Simulation summary

| Crystal | Space group | Functional | Calculated minimum direct energy gap [eV] | Calculated Eg (with SOC) [eV] | experimental value |
|---|---|---|---|---|---|
| tin oxide (SnO2) | I-43m, No. 217 | hybrid DFT (HSE06) | 4.21 | 4.18 | SnO2 (P42/mnm): band gap = 3.47 eV (298 K); SnO2 (tetragonal, P42/mnm): band gap = 3.6 eV |